crystal & system & functional & remark & result \\
\hline
bilayer SnSe$_{2}$ stacked AbC AcB with one layer rotated in plane by 180° & ε$_{biaxial}$ = -2%, registry given bottom first, anions in caps & rev-vdW-DF2 & not checked against measurements & potential step ΔV (upper minus lower vacuum) 25.2 mV; rigid-layer shear (C) mode frequency 17.3 cm-1; layer-breathing mode (LBM) frequency for rigid layers 26.8 cm-1; ⟨φ⟩_top − ⟨φ⟩_bottom (layer averages of the electrostatic potential at the atoms) 30.4 mV \\
4-layer stack of InSe in AbbA BccB AbbA BccB stacking & stacking sequence read from the bottom up, capital letters denote anions & HSE06-D3(BJ) on r2SCAN+rVV10 geometries & not checked against measurements & potential step ΔV (upper minus lower vacuum) 0.3 mV; 2D sheet polarization normal to the plane (positive toward the top) 0.003 pC/m \\
single-layer H-MoTe$_{2}$ capped with an antiparallel HfS$_{2}$ monolayer in the AbA BaC arrangement & sites labeled bottom to top, uppercase for anions and lowercase for cations, strained to the same lattice parameter & HSE06-D3(BJ) on r2SCAN+rVV10 geometries & not checked against measurements & potential step ΔV (upper minus lower vacuum) -31.4 mV \\
bilayer of WSSe (Se-W-S from the bottom) on MoSSe (S-Mo-Se from the bottom) in AbA CbC stacking & sites labeled bottom to top, uppercase for anions and lowercase for cations, strained to the same lattice parameter & rev-vdW-DF2 & not checked against measurements & potential step ΔV (upper minus lower vacuum) 55.3 mV; rigid-layer shear (C) mode frequency 10.3 cm-1; layer-breathing mode (LBM) frequency for rigid layers 27.1 cm-1 \\
bilayer of MoSSe (S-Mo-Se from the bottom) on MoSe2 in AbA AbA stacking & sites labeled bottom to top, uppercase for anions and lowercase for cations, strained to the same lattice parameter & HSE06-D3(BJ) on r2SCAN+rVV10 geometries & not checked against measurements & potential step ΔV (upper minus lower vacuum) 743.0 mV \\
an antiparallel bilayer of PtS2 on H-MoTe2 in AbA BaC stacking & sites lettered from the bottom, anions in capitals, strained to a common lattice & rev-vdW-DF2 in Quantum ESPRESSO on VASP's geometries & not checked against measurements & potential step ΔV (upper minus lower vacuum) -323.1 mV \\
parallel bilayer of GaSe-type AlTe on InSe in AbbA BccB stacking & sites labeled bottom to top, uppercase for anions and lowercase for cations, strained to the same lattice parameter & optB86b-vdW & not checked against measurements & potential step ΔV (upper minus lower vacuum) 141.2 mV; rigid-layer shear (C) mode frequency 13.4 cm-1; layer-breathing mode (LBM) frequency for rigid layers 24.2 cm-1 \\
MoSSe/WSe$_{2}$ bilayer (AbA BaB stacking, top layer ordered S-Mo-Se from the interface outward) & sites labeled bottom to top, uppercase for anions and lowercase for cations, strained to the same lattice parameter & rev-vdW-DF2 & not checked against measurements & potential step ΔV (upper minus lower vacuum) 599.7 mV; rigid-layer shear (C) mode frequency 17.7 cm-1; layer-breathing mode (LBM) frequency for rigid layers 31.3 cm-1 \\
AbBcA BaCcB structure of bilayer α-In$_{2}$Se$_{3}$ with octahedral sides in and tetrahedral sides out & under a normal load of 4 GPa, stacking sequence read from the bottom, uppercase = anion & optB86b-vdW & not checked against measurements; a layer's own planes slip at some shifts, so it may keep its form only by symmetry & potential step ΔV (upper minus lower vacuum) 61.8 mV; rigid-layer shear (C) mode frequency 21.8 cm-1; layer-breathing mode (LBM) frequency for rigid layers 38.1 cm-1; ⟨φ⟩_top − ⟨φ⟩_bottom (layer averages of the electrostatic potential at the atoms) 61.9 mV \\
bilayer of GaSe-type Ga2SSe (Se-Ga-Ga-S from the bottom) on H-MoTe2 in AbA AbbA stacking & sites labeled bottom to top, uppercase for anions and lowercase for cations, strained to the same lattice parameter & optB86b-vdW & not checked against measurements & potential step ΔV (upper minus lower vacuum) -252.3 mV \\
bilayer of GaSe-type In2SSe (Se-In-In-S from the bottom) on InSe in AbbA BaaB stacking & sites labeled bottom to top, uppercase for anions and lowercase for cations, strained to the same lattice parameter & optB86b-vdW & not checked against measurements & potential step ΔV (upper minus lower vacuum) -231.0 mV; rigid-layer shear (C) mode frequency 12.1 cm-1; layer-breathing mode (LBM) frequency for rigid layers 24.7 cm-1 \\
Janus Te–W–S monolayer (H-WSTe) placed Te face down on single-layer WSe$_{2}$ with the AbA CbC stacking pattern & sites labeled bottom to top, uppercase for anions and lowercase for cations, strained to the same lattice parameter & rev-vdW-DF2 & not checked against measurements & potential step ΔV (upper minus lower vacuum) -1275.2 mV; rigid-layer shear (C) mode frequency 7.3 cm-1; layer-breathing mode (LBM) frequency for rigid layers 23.0 cm-1 \\
parallel bilayer of Bi2Se3 on InSe in AbbA CaBcA stacking & sites labeled bottom to top, uppercase for anions and lowercase for cations, strained to the same lattice parameter & HSE06-D3(BJ) on r2SCAN+rVV10 geometries & not checked against measurements; rough at this method's coarser settings & potential step ΔV (upper minus lower vacuum) 7.0 mV \\
CdBr$_{2}$ (top)/InSe (bottom) bilayer with antiparallel orientation and AbbA AcB stacking & sites labeled bottom to top, uppercase for anions and lowercase for cations, strained to the same lattice parameter & optB86b-vdW & not checked against measurements & potential step ΔV (upper minus lower vacuum) 26.1 mV \\
R-stacked bilayer of trigonal prismatic WSe$_{2}$ with the top-layer anions directly above the bottom-layer metal atoms & under a normal load of 2 GPa, stacking sequence read from the bottom, uppercase = anion & optB86b-vdW & not checked against measurements & potential step ΔV (upper minus lower vacuum) -76.6 mV; rigid-layer shear (C) mode frequency 19.5 cm-1; layer-breathing mode (LBM) frequency for rigid layers 34.1 cm-1; E$_{VB}$(K) − E_(VB−1)(K) 91 meV; ⟨φ⟩_top − ⟨φ⟩_bottom (layer averages of the electrostatic potential at the atoms) -73.8 mV \\
bilayer of H-MoSTe (S-Mo-Te from the bottom) on WSe2 midway between AbA BcB and AbA CaC stacking & sites labeled bottom to top, uppercase for anions and lowercase for cations, strained to the same lattice parameter & HSE06-D3(BJ) on r2SCAN+rVV10 geometries & not checked against measurements & potential step ΔV (upper minus lower vacuum) 1514.2 mV \\
R-stacked bilayer of trigonal prismatic WS$_{2}$ with the top-layer anions directly above the bottom-layer metal atoms & ε$_{biaxial}$ = +1%, registry given bottom first, anions in caps & rev-vdW-DF2 & not checked against measurements & potential step ΔV (upper minus lower vacuum) -64.5 mV; rigid-layer shear (C) mode frequency 17.8 cm-1; layer-breathing mode (LBM) frequency for rigid layers 29.8 cm-1; E$_{VB}$(K) − E_(VB−1)(K) 72 meV; ⟨φ⟩_top − ⟨φ⟩_bottom (layer averages of the electrostatic potential at the atoms) -63.6 mV \\
parallel bilayer of SnS2 on H-MoTe2 in AbA CaB stacking & sites labeled bottom to top, uppercase for anions and lowercase for cations, strained to the same lattice parameter & optB86b-vdW & not checked against measurements; rough, as the gap is nearly or fully closed & potential step ΔV (upper minus lower vacuum) -211.8 mV; rigid-layer shear (C) mode frequency 13.0 cm-1; layer-breathing mode (LBM) frequency for rigid layers 27.0 cm-1 \\
parallel-stacked bilayer BN (Ab Bc registry) & ε$_{biaxial}$ = +1%, registry given bottom first, anions in caps & rev-vdW-DF2 & not checked against measurements & potential step ΔV (upper minus lower vacuum) 140.2 mV; rigid-layer shear (C) mode frequency 35.3 cm-1; layer-breathing mode (LBM) frequency for rigid layers 85.6 cm-1; ⟨φ⟩_top − ⟨φ⟩_bottom (layer averages of the electrostatic potential at the atoms) 135.9 mV \\
a bilayer of α-In2Se3-type Ga2Se3 (fourfold side down) in AbBcA CaAbC stacking & sites lettered from the bottom, anions in capitals & optB86b-vdW & not checked against measurements; rough, as the gap is nearly or fully closed & potential step ΔV (upper minus lower vacuum) -2022.2 mV; rigid-layer shear (C) mode frequency 11.6 cm-1; layer-breathing mode (LBM) frequency for rigid layers 23.1 cm-1 \\
a bilayer of WSSe (Se-W-S from the bottom) on WSSe (S-W-Se from the bottom) in AbA BcB stacking & sites lettered from the bottom, anions in capitals & optB86b-vdW & not checked against measurements & potential step ΔV (upper minus lower vacuum) -37.5 mV; rigid-layer shear (C) mode frequency 15.1 cm-1; layer-breathing mode (LBM) frequency for rigid layers 26.5 cm-1; E$_{VB}$(K) − E_(VB−1)(K) 47 meV; ⟨φ⟩_top − ⟨φ⟩_bottom (layer averages of the electrostatic potential at the atoms) -35.5 mV \\
antiparallel bilayer of MoSe2 on WSe2 in AbA AcA stacking & sites labeled bottom to top, uppercase for anions and lowercase for cations, strained to the same lattice parameter & HSE06-D3(BJ) on r2SCAN+rVV10 geometries & not checked against measurements & potential step ΔV (upper minus lower vacuum) -10.8 mV \\
a parallel bilayer of MoS2 in AbA BcB stacking & at -1% biaxial strain, sites lettered from the bottom, anions in capitals & optB86b-vdW & not checked against measurements & potential step ΔV (upper minus lower vacuum) -54.9 mV; rigid-layer shear (C) mode frequency 21.6 cm-1; layer-breathing mode (LBM) frequency for rigid layers 35.8 cm-1; E$_{VB}$(K) − E_(VB−1)(K) 59 meV; ⟨φ⟩_top − ⟨φ⟩_bottom (layer averages of the electrostatic potential at the atoms) -53.0 mV \\
bilayer of α-In2Se3-type In2S3 (fourfold side down) midway between AbBcA BcCaB and AbBcA CaAbC stacking & stacking sequence read from the bottom up, capital letters denote anions & HSE06-D3(BJ) on r2SCAN+rVV10 geometries & not checked against measurements; a layer's own planes slip at some shifts, so it may keep its form only by symmetry & potential step ΔV (upper minus lower vacuum) -3376.6 mV \\